Computed values

r²SCAN run on In₂H₂I₃Br (space group Fmm2) finished: directionally averaged hole effective mass (harmonic mean) = 0.422 m₀